DFT results

- amorphous Si2N2O with 1.7 NH2, 3.4 OH and 3.4 NH per nm², reaction N-H* + Si3H8 → N-SiH2(SiH3)* + SiH4, 1.18 nm² cell: optB88-vdW//r²SCAN+rVV10 (remark: r2SCAN+rVV10 missed its lab check on barriers; its edge-sharing tetrahedra may be unusually reactive; one patch of a glass that a learned potential made; the slab has a lower form) transition-state energy relative to the adsorbed state 1.68 eV, transition-state energy referenced to the reactants at infinite separation 0.96 eV
- magnesium aluminate spinel [Fd-3m, cubic], Mo dopant on a Mg site: HSE06 hybrid DFT (remark: less sure for a partly filled d or f shell; the host's gap may be too narrow) (4+/3+) charge transition level above the VBM 1.15 eV, (4+/3+) charge transition level below the CBM 6.03 eV, (3+/2+) charge transition level above the VBM 1.59 eV, (3+/2+) charge transition level below the CBM 5.59 eV, (2+/+) charge transition level above the VBM 3.98 eV, (2+/+) charge transition level below the CBM 3.20 eV
- t-phase ZrO2 (P42/nmc) with 6.25% Sr (cation-site basis) and 3.12% compensating O vacancies (O-site basis), polar-phase (001) in-plane lattice, ε_∥ = -2%, this phase in its lowest-energy epitaxial orientation, single quasirandom Zr30Sr2O62 supercell: DFT (PBEsol) (remark: not checked against measurements) shortest cell edge in the pseudocubic setting 4.955 Å, second-longest pseudocubic lattice parameter 5.153 Å, long-axis lattice parameter of the pseudocubic cell 5.173 Å
- polar orthorhombic (Pca21) Hf0.5Zr0.5O2 with Ca on 3.12% of the cation sites and compensating vacancies on 1.56% of the O sites, (111) film at -1% biaxial strain, one quasi-random Zr16Hf15CaO63 cell: r²SCAN+rVV10 cell volume divided by the number of cation sites 33.32 Å3, mean polar off-site displacement of the anion sublattice from fluorite 0.280 Å, (σ_xx + σ_yy)/2 with z along the plane normal, tensile positive -3.7 GPa